According to hybrid DFT (HSE06), CaGeP2O8 [C2/m] has a calculated bandgap of 6.32 eV.

According to DFT (PBEsol), AgAlGeSe4 [I-4, #82] has a calculated bandgap of 1.33 eV. When AgAlGeSe4 (phase not stated) is measured, the optical gap is 2.02 eV (298 K).

At the hybrid DFT (HSE06) level, Sr3PbSe4 [P4/mmm, #123] (+0.5% (001) biaxial strain) shows a calculated bandgap of 1.79 eV.

At the DFT (PBEsol) level, AlB2N3 [Imm2, #44] (-1% (010) biaxial strain) shows a calculated bandgap of 2.80 eV.

According to PBEsol+D3(BJ), HgZn3S4 [Cm] (at 0.5 GPa) has a calculated bandgap of 1.23 eV.

According to revPBE0+SOC, FrKBr2 [R-3m, #166] has a calculated bandgap of 5.84 eV.

According to hybrid DFT (HSE06), Cd3Sn3S4Se2 [P3m1] (on the lattice of Pb3Sn3S4Se2) has a calculated bandgap of 0.87 eV.

At the RS-DDH level, Cu2MgSiS4 [I-42m, #121] shows a calculated bandgap of 2.98 eV. In the lab, Cu2MgSiS4 (orthorhombic, Pmn21) shows a band gap of 3.2 eV.

At the GW (G0W0 from r2SCAN) level, Sr3SSe2 [Immm] shows a calculated bandgap of 3.80 eV.

At the TPSSh level, Ba3PCl3 [Pm-3m, #221] shows a calculated bandgap of 1.64 eV.

At the rVV10 level, Al2S2IBr [Cm] (+2.4% shear strain between [010] and [100]) shows a calculated bandgap of 1.71 eV.

According to hybrid DFT (HSE06), MgZnBe2Se4 [I-4, #82] has a calculated bandgap of 3.63 eV.